PdPtCu2 (Cmmm) by DFT-r2SCAN -> imaginary part of the interband dielectric function at 3 eV 12, imaginary part of the interband dielectric function at 5 eV 5.3
C9H8Br2O3 (P21) by r2SCAN+rVV10 -> Br 4p orbital occupancy per atom 4.9, occupied Br 4p band center relative to the valence band maximum -2.64 eV